crystal  method  remark  0 K thermochemical threshold energy [eV]
the gas-phase dissociative ionization e⁻ + As(NH2)2 → As(NH2) + NH2⁺ + 2 e⁻  PBE0-D3(BJ)//ωB97X-D3(BJ)  not checked against measurements; a ground state's spin is unsure  13.88
the gas-phase dissociative ionization e⁻ + AlH(OSiMe3) → AlH + OSiMe3⁺ (rearranged) + 2 e⁻  CCSD(T)//ωB97X-D3(BJ)  not checked against measurements  10.34
gas-phase dissociative ionization e⁻ + AsH2(OEt) → AsH2⁺ + OEt + 2 e⁻  PBE0-D3(BJ)//ωB97X-D3(BJ)  not checked against measurements; a structure keeps a stray imaginary mode  12.14
reaction ReOF$_3$(g) + e⁻ → ReF$_3$⁺(g) + O⁻(g) + e⁻  CCSD(T)//ωB97X-D3(BJ)  not checked against measurements  13.76